Relaxed structures from a DFT study of Co(tmeda)Cl2 adsorbed on Si-terminated CoSi2(111) precovered with 2.7 N(CH3)2 per nm²

They can include metastable forms and reference structures, such as a clean host or a free molecule. Learned potentials proposed many of the starting structures, and made any amorphous part.

A slab (C14Cl2Co49H40N6Si96, net moment 1.9 μB), relaxed in rev-vdW-DF2 with the first 72 atoms held:
207
Lattice="13.1029 0 0 -6.5515 11.3475 0 0 0 30" pbc="T T F"
Si 4.368 0 6
Si 10.919 0 6
Si 1.092 1.891 6
Si 7.643 1.891 6
Si -2.184 3.783 6
Si 4.368 3.783 6
Si 1.092 5.674 6
Si 7.643 5.674 6
Si -2.184 7.565 6
Si 4.368 7.565 6
Si -5.46 9.456 6
Si 1.092 9.456 6
Co 2.184 0 6.772
Co 8.735 0 6.772
Co -1.092 1.891 6.772
Co 5.46 1.891 6.772
Co 2.184 3.783 6.772
Co 8.735 3.783 6.772
Co -1.092 5.674 6.772
Co 5.459 5.674 6.772
Co -4.368 7.565 6.772
Co 2.184 7.565 6.772
Co -1.092 9.456 6.772
Co 5.459 9.456 6.772
Si 0 0 7.544
Si 6.551 0 7.544
Si 3.276 1.891 7.544
Si 9.827 1.891 7.544
Si 0 3.783 7.544
Si 6.551 3.783 7.544
Si -3.276 5.674 7.544
Si 3.276 5.674 7.544
Si 0 7.565 7.544
Si 6.551 7.565 7.544
Si -3.276 9.456 7.544
Si 3.276 9.456 7.544
Si 2.184 0 9.088
Si 8.735 0 9.088
Si -1.092 1.891 9.088
Si 5.46 1.891 9.088
Si 2.184 3.783 9.088
Si 8.735 3.783 9.088
Si -1.092 5.674 9.088
Si 5.459 5.674 9.088
Si -4.368 7.565 9.088
Si 2.184 7.565 9.088
Si -1.092 9.456 9.088
Si 5.459 9.456 9.088
Co 0 0 9.861
Co 6.551 0 9.861
Co 3.276 1.891 9.861
Co 9.827 1.891 9.861
Co 0 3.783 9.861
Co 6.551 3.783 9.861
Co -3.276 5.674 9.861
Co 3.276 5.674 9.861
Co 0 7.565 9.861
Co 6.551 7.565 9.861
Co -3.276 9.456 9.861
Co 3.276 9.456 9.861
Si 4.368 0 10.633
Si 10.919 0 10.633
Si 1.092 1.891 10.633
Si 7.643 1.891 10.633
Si -2.184 3.783 10.633
Si 4.368 3.783 10.633
Si 1.092 5.674 10.633
Si 7.643 5.674 10.633
Si -2.184 7.565 10.633
Si 4.368 7.565 10.633
Si -5.46 9.456 10.633
Si 1.092 9.456 10.633
Si 0.012 0.016 12.187
Si 3.28 1.871 12.186
Si 9.836 1.874 12.179
Si 0.012 3.765 12.179
Si 6.535 3.789 12.172
Si -3.26 5.687 12.172
Si 3.284 5.696 12.178
Si 0.006 7.542 12.175
Si 6.563 7.604 12.174
Si -3.291 9.466 12.183
Si 3.255 9.464 12.171
Si -0.027 11.343 12.184
Co 7.637 1.896 12.909
Co -2.18 3.778 12.914
Co 4.339 3.784 12.942
Co 7.646 5.691 12.909
Co 4.383 7.61 12.942
Co 1.057 9.45 12.94
Co 1.117 1.893 12.981
Co 1.106 5.643 12.952
Co -2.167 7.586 12.951
Co -5.469 9.495 13.009
Co -2.198 11.331 12.996
Co 4.385 11.317 12.963
Si 8.725 0.001 13.642
Si 5.465 5.693 13.619
Si 5.461 1.895 13.684
Si 12.007 1.892 13.683
Si 8.733 3.785 13.668
Si -1.09 5.665 13.691
Si -4.363 7.573 13.652
Si 2.184 7.565 13.651
Si 2.184 0.016 13.813
Si 2.185 3.775 13.789
Si -1.108 9.455 13.79
Si 5.473 9.451 13.81
Si 7.655 1.911 15.206
Si 4.332 3.791 15.239
Si 10.859 3.802 15.21
Si 7.679 5.691 15.207
Si 4.386 7.582 15.242
Si 1.032 9.422 15.23
Si 1.086 1.921 15.284
Si 1.081 5.602 15.25
Si -2.124 7.532 15.255
Si -5.465 9.465 15.32
Si -2.178 11.309 15.306
Si 4.368 11.296 15.269
Co 5.468 5.654 15.873
Co 2.182 7.543 15.92
Co -4.303 7.59 15.917
Co 2.184 11.309 15.909
Co 5.475 1.918 15.982
Co 11.978 1.901 15.971
Co 8.716 3.783 15.979
Co -1.103 5.651 15.993
Co 2.175 0.054 16.218
Co 2.155 3.779 16.241
Co -1.095 9.461 16.212
Co 5.505 9.391 16.272
Si 6.609 0.085 16.583
Si 13.053 0.073 16.599
Si 3.37 1.945 16.62
Si 9.794 1.879 16.626
Si 3.339 5.705 16.565
Si 3.189 9.435 16.635
Si 6.575 3.815 16.718
Si 6.648 7.429 16.686
Si 0.065 7.485 16.661
Si -3.291 9.419 16.71
Si -0.168 3.784 16.777
Si 9.774 5.628 16.751
N 1.068 3.787 18.123
N -0.481 8.494 18.082
N 4.271 9.391 18.094
N -3.848 10.444 18.119
H 11.005 0.144 18.344
H 1.312 9.607 18.334
H 4.596 0.025 18.374
H 1.071 1.685 18.403
H 1.099 5.896 18.371
H 4.172 7.287 18.406
H -2.244 7.356 18.359
H 7.387 9.476 18.404
Co 8.191 4.3 18.452
Cl 9.359 2.113 18.824
Cl 7.057 6.739 18.798
H 4.822 3.622 18.893
C 0.498 9.18 18.933
C 4.373 10.582 18.946
C -2.862 11.146 18.95
C 1.166 2.607 18.991
C 1.227 4.98 18.963
C -1.501 7.906 18.952
C 4.186 8.222 18.981
C -4.943 9.994 18.985
H 6.253 1.724 19.148
H 3.263 0.741 19.332
H 2.239 4.992 19.404
H 2.143 2.61 19.507
H -1.897 5.086 19.541
H -2.006 8.69 19.537
H 0.009 10.005 19.48
H -5.401 10.864 19.489
H 5.249 5.191 19.629
H 3.261 8.274 19.585
H 5.27 10.503 19.584
H 3.485 10.67 19.6
H -1.031 7.202 19.665
H 5.051 8.209 19.659
H 0.922 8.472 19.671
H 0.365 2.623 19.755
C 5.234 4.107 19.791
H 0.484 4.974 19.784
H -4.563 9.302 19.76
H -2.586 10.527 19.824
N 6.605 3.607 20.034
C 6.502 2.136 20.137
H -3.495 6.952 20.068
H 10.858 3.466 20.178
C -2.361 4.537 20.373
N 9.311 4.896 20.445
H 7.448 1.694 20.465
H 4.582 3.864 20.657
H 5.706 1.867 20.862
C 9.25 6.307 20.875
H 8.225 6.608 21.106
H 8.934 3.015 21.293
C 7.104 4.17 21.308
H -1.846 4.797 21.32
H 6.798 5.226 21.343
C 8.614 4.056 21.444
H -3.224 6.455 21.776
H 6.613 3.663 22.165
H 8.917 4.347 22.472

A slab (C14Cl2Co49H40N6Si96, net moment 1.9 μB), relaxed in rev-vdW-DF2 with the first 72 atoms held:
207
Lattice="13.1029 0 0 -6.5515 11.3475 0 0 0 30" pbc="T T F"
Si 4.368 0 6
Si 10.919 0 6
Si 1.092 1.891 6
Si 7.643 1.891 6
Si -2.184 3.783 6
Si 4.368 3.783 6
Si 1.092 5.674 6
Si 7.643 5.674 6
Si -2.184 7.565 6
Si 4.368 7.565 6
Si -5.46 9.456 6
Si 1.092 9.456 6
Co 2.184 0 6.772
Co 8.735 0 6.772
Co -1.092 1.891 6.772
Co 5.46 1.891 6.772
Co 2.184 3.783 6.772
Co 8.735 3.783 6.772
Co -1.092 5.674 6.772
Co 5.459 5.674 6.772
Co -4.368 7.565 6.772
Co 2.184 7.565 6.772
Co -1.092 9.456 6.772
Co 5.459 9.456 6.772
Si 0 0 7.544
Si 6.551 0 7.544
Si 3.276 1.891 7.544
Si 9.827 1.891 7.544
Si 0 3.783 7.544
Si 6.551 3.783 7.544
Si -3.276 5.674 7.544
Si 3.276 5.674 7.544
Si 0 7.565 7.544
Si 6.551 7.565 7.544
Si -3.276 9.456 7.544
Si 3.276 9.456 7.544
Si 2.184 0 9.088
Si 8.735 0 9.088
Si -1.092 1.891 9.088
Si 5.46 1.891 9.088
Si 2.184 3.783 9.088
Si 8.735 3.783 9.088
Si -1.092 5.674 9.088
Si 5.459 5.674 9.088
Si -4.368 7.565 9.088
Si 2.184 7.565 9.088
Si -1.092 9.456 9.088
Si 5.459 9.456 9.088
Co 0 0 9.861
Co 6.551 0 9.861
Co 3.276 1.891 9.861
Co 9.827 1.891 9.861
Co 0 3.783 9.861
Co 6.551 3.783 9.861
Co -3.276 5.674 9.861
Co 3.276 5.674 9.861
Co 0 7.565 9.861
Co 6.551 7.565 9.861
Co -3.276 9.456 9.861
Co 3.276 9.456 9.861
Si 4.368 0 10.633
Si 10.919 0 10.633
Si 1.092 1.891 10.633
Si 7.643 1.891 10.633
Si -2.184 3.783 10.633
Si 4.368 3.783 10.633
Si 1.092 5.674 10.633
Si 7.643 5.674 10.633
Si -2.184 7.565 10.633
Si 4.368 7.565 10.633
Si -5.46 9.456 10.633
Si 1.092 9.456 10.633
Si 6.551 0.004 12.176
Si 13.077 0.011 12.176
Si 3.27 1.88 12.184
Si 9.848 1.908 12.188
Si -0.001 3.782 12.171
Si 6.557 3.76 12.176
Si -3.237 5.674 12.183
Si 3.254 5.668 12.18
Si 0.004 7.596 12.186
Si 6.543 7.553 12.163
Si -3.255 9.448 12.177
Si 3.267 9.488 12.191
Co 1.069 1.892 12.936
Co 4.367 3.775 12.926
Co 7.657 5.663 12.904
Co 4.359 7.568 12.911
Co 7.633 9.459 12.887
Co 10.911 0.027 12.994
Co 7.659 1.867 12.953
Co -2.143 3.79 12.995
Co 1.047 5.68 12.96
Co -2.151 7.571 13.003
Co 1.086 9.496 12.981
Co -2.169 11.337 12.951
Si 2.183 7.572 13.645
Si 8.732 7.559 13.614
Si 5.467 1.89 13.71
Si 2.181 3.784 13.666
Si 8.744 3.784 13.651
Si 5.458 5.668 13.669
Si 5.453 9.453 13.68
Si -4.372 11.34 13.652
Si 8.752 0.01 13.806
Si -1.081 1.898 13.798
Si -1.113 5.687 13.821
Si -1.086 9.47 13.793
Si 4.341 0.001 15.247
Si 1.108 1.849 15.228
Si 4.39 3.775 15.237
Si 7.632 5.675 15.2
Si 4.399 7.531 15.207
Si 7.617 9.443 15.152
Si 7.645 1.869 15.261
Si -2.12 3.782 15.304
Si 1.043 5.658 15.261
Si -2.199 7.587 15.315
Si 1.07 9.521 15.283
Si 4.408 11.344 15.299
Co 2.173 3.788 15.946
Co 8.74 3.764 15.911
Co 2.171 7.561 15.911
Co 8.709 7.605 15.871
Co -4.373 11.327 15.934
Co 5.49 1.895 16.026
Co 5.462 5.655 15.977
Co 5.486 9.425 15.991
Co -1.026 1.894 16.208
Co -1.098 9.505 16.206
Co 2.249 11.333 16.225
Co -1.174 5.712 16.276
Si 3.288 1.917 16.585
Si 9.836 1.966 16.571
Si 3.276 5.681 16.615
Si 0.06 7.597 16.555
Si 3.352 9.355 16.58
Si 6.545 0.051 16.735
Si 0.074 3.795 16.718
Si 9.653 5.698 16.68
Si 6.549 7.521 16.715
Si -3.41 9.452 16.698
Si -6.475 11.221 16.709
Si 6.571 3.855 16.774
N -0.437 0.898 18.12
N -0.554 4.756 18.132
N -2.228 9.504 18.091
N 1.194 11.309 18.117
H 4.161 0.263 18.354
H 1.441 1.868 18.371
H 7.688 2.052 18.403
H 10.772 3.627 18.439
Co 6.163 5.829 18.449
H 1.172 5.966 18.368
H -2.065 7.407 18.369
H 1.169 9.196 18.367
H 4.257 11.262 18.387
Cl 3.668 5.843 18.813
Cl 8.755 5.855 18.783
C 1.35 10.11 18.948
C -2.257 10.698 18.948
C 11.565 0.447 18.979
C 7.851 1.134 18.983
C 0.633 1.437 18.974
C -1.586 4.197 19.011
C 0.413 5.467 18.976
C -2.012 8.334 18.95
H 6.96 9.181 18.992
H 4.63 8.707 19.281
H -1.017 8.402 19.423
H 2.375 10.068 19.358
H 8.848 1.178 19.455
H 11.094 1.315 19.47
H 5.496 2.761 19.459
H -2.095 5.011 19.546
H -1.318 10.776 19.521
H 1.061 0.632 19.603
H 0.233 2.214 19.642
H -0.11 6.229 19.578
H 0.919 4.765 19.664
H 8.198 8.109 19.696
H -3.094 10.627 19.669
H 7.092 1.08 19.787
H -1.127 3.533 19.766
H -2.773 8.295 19.75
H 0.646 10.138 19.802
H 5.395 11.118 19.765
C 7.229 8.585 19.878
H 7.906 3.407 19.951
H 4.203 3.806 20.073
N 6.195 7.555 20.099
C 5.205 3.422 20.287
C 4.914 8.272 20.25
N 6.173 4.537 20.388
H 4.115 7.598 20.573
C 7.467 3.951 20.791
H 7.299 9.258 20.758
H 5.026 9.08 21.002
H 8.179 4.729 21.081
H 5.185 2.842 21.233
H 4.66 5.674 21.294
H 7.587 6.616 21.345
C 6.504 6.807 21.336
C 5.737 5.497 21.427
H 7.319 3.264 21.648
H 6.278 7.432 22.226
H 5.874 5.056 22.437

A slab (C14Cl2Co49H40N6Si96, net moment 1.9 μB), relaxed in rev-vdW-DF2 with the first 72 atoms held:
207
Lattice="13.1029 0 0 -6.5515 11.3475 0 0 0 30" pbc="T T F"
Si 4.368 0 6
Si 10.919 0 6
Si 1.092 1.891 6
Si 7.643 1.891 6
Si -2.184 3.783 6
Si 4.368 3.783 6
Si 1.092 5.674 6
Si 7.643 5.674 6
Si -2.184 7.565 6
Si 4.368 7.565 6
Si -5.46 9.456 6
Si 1.092 9.456 6
Co 2.184 0 6.772
Co 8.735 0 6.772
Co -1.092 1.891 6.772
Co 5.46 1.891 6.772
Co 2.184 3.783 6.772
Co 8.735 3.783 6.772
Co -1.092 5.674 6.772
Co 5.459 5.674 6.772
Co -4.368 7.565 6.772
Co 2.184 7.565 6.772
Co -1.092 9.456 6.772
Co 5.459 9.456 6.772
Si 0 0 7.544
Si 6.551 0 7.544
Si 3.276 1.891 7.544
Si 9.827 1.891 7.544
Si 0 3.783 7.544
Si 6.551 3.783 7.544
Si -3.276 5.674 7.544
Si 3.276 5.674 7.544
Si 0 7.565 7.544
Si 6.551 7.565 7.544
Si -3.276 9.456 7.544
Si 3.276 9.456 7.544
Si 2.184 0 9.088
Si 8.735 0 9.088
Si -1.092 1.891 9.088
Si 5.46 1.891 9.088
Si 2.184 3.783 9.088
Si 8.735 3.783 9.088
Si -1.092 5.674 9.088
Si 5.459 5.674 9.088
Si -4.368 7.565 9.088
Si 2.184 7.565 9.088
Si -1.092 9.456 9.088
Si 5.459 9.456 9.088
Co 0 0 9.861
Co 6.551 0 9.861
Co 3.276 1.891 9.861
Co 9.827 1.891 9.861
Co 0 3.783 9.861
Co 6.551 3.783 9.861
Co -3.276 5.674 9.861
Co 3.276 5.674 9.861
Co 0 7.565 9.861
Co 6.551 7.565 9.861
Co -3.276 9.456 9.861
Co 3.276 9.456 9.861
Si 4.368 0 10.633
Si 10.919 0 10.633
Si 1.092 1.891 10.633
Si 7.643 1.891 10.633
Si -2.184 3.783 10.633
Si 4.368 3.783 10.633
Si 1.092 5.674 10.633
Si 7.643 5.674 10.633
Si -2.184 7.565 10.633
Si 4.368 7.565 10.633
Si -5.46 9.456 10.633
Si 1.092 9.456 10.633
Si 6.537 0.034 12.185
Si 3.275 1.897 12.174
Si 9.815 1.88 12.18
Si -0.003 3.772 12.182
Si 6.57 3.797 12.181
Si -3.268 5.671 12.169
Si 3.285 5.666 12.175
Si -0.02 7.561 12.175
Si 6.586 7.574 12.187
Si 3.27 9.446 12.165
Si -3.289 9.486 12.191
Si -6.536 11.334 12.18
Co 1.106 1.88 12.944
Co 4.382 3.764 12.946
Co 10.903 3.775 12.935
Co 1.093 5.669 12.92
Co -2.219 7.572 12.947
Co 4.386 7.575 12.918
Co 1.08 9.466 12.897
Co 4.371 11.319 12.927
Co 4.357 0.038 12.979
Co 7.636 1.918 12.984
Co 7.686 5.679 12.975
Co -5.453 9.467 13.025
Si 5.47 5.679 13.639
Si -1.098 9.463 13.648
Si 12.01 1.874 13.655
Si 2.19 3.787 13.703
Si -1.094 5.674 13.668
Si 2.176 7.566 13.658
Si 5.46 9.445 13.738
Si 2.176 11.343 13.668
Si 2.186 0.017 13.789
Si 5.474 1.904 13.794
Si 8.754 3.779 13.777
Si -4.378 7.583 13.791
Si 1.063 1.908 15.235
Si 10.933 3.738 15.225
Si 4.359 3.757 15.247
Si 1.099 5.669 15.227
Si -2.216 7.546 15.243
Si 4.328 7.557 15.191
Si 1.091 9.434 15.175
Si 4.351 11.301 15.201
Si 4.348 0.072 15.277
Si 7.669 1.904 15.283
Si 7.734 5.631 15.261
Si 7.612 9.494 15.333
Co 12.004 1.866 15.935
Co 5.458 5.646 15.903
Co -1.105 9.453 15.925
Co 2.207 3.797 16.022
Co -1.108 5.674 15.953
Co 2.16 7.555 15.969
Co 2.187 11.346 15.97
Co 5.399 9.466 16.102
Co 2.185 0.068 16.192
Co 5.518 1.885 16.224
Co 8.795 3.786 16.207
Co 8.691 7.6 16.213
Si 6.486 7.484 16.502
Si -3.218 9.496 16.53
Si 0.006 3.805 16.589
Si 6.557 3.859 16.566
Si -0.013 7.568 16.638
Si 0.061 11.253 16.574
Si 13.006 0.037 16.704
Si 9.9 1.776 16.7
Si 3.266 1.957 16.73
Si -3.206 5.685 16.723
Si 3.288 5.753 16.742
Si 3.135 9.453 16.682
N 1.075 0.088 18.107
N 4.47 1.864 18.113
N 9.361 2.804 18.103
N 9.244 6.68 18.111
Cl 5.475 8.397 18.338
H 7.503 1.821 18.364
H 0.852 2.19 18.362
H -1.863 3.769 18.364
H 4.407 3.951 18.392
H 7.443 5.581 18.383
Co 2.791 7.822 18.415
H -2.111 7.852 18.374
H -5.188 9.354 18.396
H -2.106 11.1 18.366
C 4.63 0.667 18.944
Cl 0.387 7.653 18.879
H 3.463 11.255 18.924
C 1.026 1.285 18.958
C 8.25 2.367 18.955
C 4.58 3.038 18.976
C 10.405 3.382 18.962
C 8.154 6.188 18.96
C -2.894 7.376 18.97
C -5.185 10.286 18.971
H 5.657 0.626 19.348
H 5.581 3.088 19.438
H 7.771 3.245 19.42
H 2.446 4.803 19.352
H 4.855 5.669 19.441
H 7.616 7.042 19.405
H -4.192 10.415 19.431
H 1.185 10.578 19.398
H 1.973 1.398 19.511
H 9.988 4.202 19.567
H -3.41 8.156 19.556
H 0.206 1.191 19.697
H 10.8 2.612 19.651
H -2.418 6.668 19.674
H 4.83 10.374 19.652
H 3.933 0.7 19.803
H 8.621 1.71 19.762
H 3.83 2.984 19.788
H 8.556 5.575 19.789
H 7.17 10.21 19.783
C 3.807 10.725 19.825
N 2.908 9.585 20.089
H 1.21 5.707 20.243
N 3.133 6.601 20.238
C 2.262 5.403 20.253
C 1.57 10.153 20.337
C 4.533 6.146 20.375
H 5.201 6.994 20.558
H 10.356 0.078 20.686
H 0.868 9.385 20.674
H 1.633 10.95 21.107
H 2.465 4.795 21.157
H 4.623 5.431 21.216
H 4.485 8.772 21.191
C 3.391 8.85 21.274
H 1.673 7.547 21.403
C 2.77 7.469 21.384
H 3.18 9.424 22.201
H 3.083 6.995 22.337

A slab (C14Cl2Co49H40N6Si96, net moment 1.8 μB), relaxed in rev-vdW-DF2 with the first 72 atoms held:
207
Lattice="13.1029 0 0 -6.5515 11.3475 0 0 0 30" pbc="T T F"
Si 4.368 0 6
Si 10.919 0 6
Si 1.092 1.891 6
Si 7.643 1.891 6
Si -2.184 3.783 6
Si 4.368 3.783 6
Si 1.092 5.674 6
Si 7.643 5.674 6
Si -2.184 7.565 6
Si 4.368 7.565 6
Si -5.46 9.456 6
Si 1.092 9.456 6
Co 2.184 0 6.772
Co 8.735 0 6.772
Co -1.092 1.891 6.772
Co 5.46 1.891 6.772
Co 2.184 3.783 6.772
Co 8.735 3.783 6.772
Co -1.092 5.674 6.772
Co 5.459 5.674 6.772
Co -4.368 7.565 6.772
Co 2.184 7.565 6.772
Co -1.092 9.456 6.772
Co 5.459 9.456 6.772
Si 0 0 7.544
Si 6.551 0 7.544
Si 3.276 1.891 7.544
Si 9.827 1.891 7.544
Si 0 3.783 7.544
Si 6.551 3.783 7.544
Si -3.276 5.674 7.544
Si 3.276 5.674 7.544
Si 0 7.565 7.544
Si 6.551 7.565 7.544
Si -3.276 9.456 7.544
Si 3.276 9.456 7.544
Si 2.184 0 9.088
Si 8.735 0 9.088
Si -1.092 1.891 9.088
Si 5.46 1.891 9.088
Si 2.184 3.783 9.088
Si 8.735 3.783 9.088
Si -1.092 5.674 9.088
Si 5.459 5.674 9.088
Si -4.368 7.565 9.088
Si 2.184 7.565 9.088
Si -1.092 9.456 9.088
Si 5.459 9.456 9.088
Co 0 0 9.861
Co 6.551 0 9.861
Co 3.276 1.891 9.861
Co 9.827 1.891 9.861
Co 0 3.783 9.861
Co 6.551 3.783 9.861
Co -3.276 5.674 9.861
Co 3.276 5.674 9.861
Co 0 7.565 9.861
Co 6.551 7.565 9.861
Co -3.276 9.456 9.861
Co 3.276 9.456 9.861
Si 4.368 0 10.633
Si 10.919 0 10.633
Si 1.092 1.891 10.633
Si 7.643 1.891 10.633
Si -2.184 3.783 10.633
Si 4.368 3.783 10.633
Si 1.092 5.674 10.633
Si 7.643 5.674 10.633
Si -2.184 7.565 10.633
Si 4.368 7.565 10.633
Si -5.46 9.456 10.633
Si 1.092 9.456 10.633
Si 6.529 0.022 12.19
Si 13.095 0.007 12.174
Si 3.28 1.871 12.19
Si 9.813 1.888 12.185
Si -0.008 3.774 12.185
Si 6.554 3.779 12.169
Si -3.258 5.687 12.168
Si 3.297 5.66 12.174
Si 0.004 7.562 12.171
Si 6.571 7.571 12.179
Si 3.258 9.446 12.174
Si -3.291 9.486 12.182
Co 4.382 3.752 12.947
Co 10.899 3.786 12.946
Co 1.104 5.669 12.913
Co 7.671 5.656 12.927
Co -2.175 7.599 12.927
Co 4.386 7.569 12.923
Co 1.059 9.462 12.935
Co 4.36 11.327 12.939
Co 1.096 1.883 12.95
Co 7.629 1.916 12.983
Co -5.477 9.49 12.98
Co -2.188 11.345 13.023
Si -4.366 7.581 13.648
Si 8.716 -0.001 13.664
Si 12.001 1.888 13.672
Si 2.193 3.786 13.695
Si -1.082 5.685 13.659
Si 5.475 5.666 13.657
Si 2.191 7.564 13.666
Si 5.444 9.453 13.742
Si 2.174 0.013 13.786
Si 5.458 1.883 13.799
Si 8.742 3.782 13.772
Si -1.092 9.459 13.772
Si 1.064 1.91 15.244
Si 4.389 3.772 15.243
Si 10.889 3.819 15.249
Si 1.122 5.692 15.215
Si 7.708 5.654 15.2
Si 4.386 7.536 15.201
Si -2.185 7.595 15.206
Si 1.061 9.401 15.221
Si 4.329 11.324 15.223
Si 7.641 1.955 15.286
Si 7.574 9.499 15.279
Si -2.219 11.309 15.325
Co 5.492 5.626 15.942
Co -1.097 5.705 15.941
Co -4.377 7.594 15.921
Co 2.149 11.346 15.949
Co 11.991 1.915 15.961
Co 2.203 3.825 16.009
Co 2.218 7.558 15.968
Co 5.405 9.469 16.117
Co 2.155 0.029 16.186
Co 5.452 1.827 16.212
Co 8.726 3.8 16.216
Co -1.082 9.38 16.195
Si 6.582 7.47 16.518
Si 9.852 1.826 16.592
Si 3.237 1.955 16.566
Si 0.004 3.833 16.579
Si 0.055 11.272 16.555
Si 12.985 0.063 16.693
Si 6.528 3.816 16.723
Si -3.227 5.779 16.662
Si 0.078 7.489 16.697
Si -3.337 9.437 16.659
Si 3.141 9.469 16.678
Si 3.322 5.75 16.765
N 1.037 0.092 18.105
N 6.003 2.723 18.105
N 9.297 4.814 18.097
N -2.263 9.374 18.118
H 7.88 1.749 18.331
H 0.946 2.208 18.338
Cl 5.414 8.435 18.308
H 4.469 0.125 18.361
H -1.994 3.735 18.36
H 4.197 3.763 18.436
H 7.503 5.925 18.353
H -2.313 7.27 18.447
Co 2.94 7.839 18.434
H -5.285 9.348 18.434
C 1.063 1.3 18.941
C 7.002 2.031 18.925
Cl 0.594 7.403 18.917
C -1.954 10.548 18.94
H 3.389 11.32 18.881
C 4.903 3.122 18.98
C 10.284 4.144 18.955
C 8.254 5.395 18.952
C -2.424 8.21 19.005
C -5.335 10.289 18.995
H 4.361 2.233 19.35
H -0.914 10.478 19.295
H 1.213 10.474 19.332
H 6.557 1.123 19.363
H 2.026 1.358 19.479
H 9.801 3.317 19.505
H 7.755 4.603 19.534
H 2.798 4.778 19.521
H 5.138 5.809 19.52
H -3.423 8.229 19.477
H -4.408 10.418 19.569
H 4.827 10.528 19.572
H 0.245 1.265 19.686
H -2.402 4.862 19.688
H 8.7 6.112 19.667
H 6.938 10.223 19.722
H 7.33 2.677 19.761
H -1.658 8.23 19.791
H -2.603 10.592 19.834
C 3.789 10.813 19.772
H 5.296 3.667 19.857
N 2.974 9.617 20.064
N 3.378 6.654 20.319
C 1.601 10.095 20.288
C 2.599 5.398 20.403
H 1.527 5.622 20.416
C 4.807 6.304 20.441
H 10.313 0.169 20.63
H 5.421 7.2 20.576
H 0.947 9.285 20.626
H 1.595 10.912 21.04
H 4.602 8.941 21.184
H 2.87 4.839 21.322
H 4.964 5.632 21.309
C 3.505 8.952 21.27
C 2.973 7.54 21.433
H 1.874 7.551 21.462
H 3.261 9.544 22.177
H 3.323 7.123 22.401
